{"compound": "reaction Ir(CH2CHCHCH2)(Cp)* → Ir(cyclo[CCHCHCHCH])(CH2CHCHCH2)* + H* on Ir(111) precovered with 7.4 O per nm²", "system": "lateral cell area: 1.61 nm²", "method": "optB88-vdW//rev-vdW-DF2", "remark": "the same calculation in rev-vdW-DF2 missed its lab check on clean surfaces' barriers", "activation barrier from the adsorbed reactant [eV]": 0.45, "energy of the transition state less that on the clean surface, both relative to the gas [eV]": -0.27}